Calculated properties

At the r²SCAN level, Os2SrO6 (R32) shows a bulk modulus of 190 GPa.
At the r2SCAN+rVV10 level, Hg2Te (P21) shows a heat of formation of -0.09 eV/atom.
At the r²SCAN level, Zr3MnN5 (P2/m) shows a computed lowest direct bandgap of 1.32 eV.
According to r2SCAN+U+rVV10, SnMg2GeO6 (P-31c) (no spin) has a volume of 10.6 A^3/atom.